Calculated properties

We ran DD-PBE0 on HSE06 geometries on a Pt–Li defect pair (Pt_{Si}–Li_{i}) in elemental silicon (charge 0, spin 1/2, about C1 symmetry, nucleus: Pt with 4 Si at 2.34 to 2.36 Å and 1 Li at 2.50 Å, part of the defect and with the most spin) (remark: transition-metal guests' couplings missed their lab check; the ground state is unsure; much of the isotropic part may be the PAW potential's error; the orbital term is left out, and may be large) and found that its isotropic ¹⁹⁵Pt hyperfine coupling a is -239 MHz.

We ran DD-PBE0 on HSE06 geometries on Pt on the Ga site (PtGa) in gallium mononitride (charge +1, spin 1, about Cs symmetry, nucleus: Pt with 4 N at 1.99 to 2.11 Å, part of the defect and with the most spin) (remark: transition-metal guests' couplings missed their lab check; the ground state is unsure; much of the isotropic part may be the PAW potential's error; the orbital term is left out, and may be large) and found that its isotropic ¹⁹⁵Pt hyperfine coupling a is -908 MHz.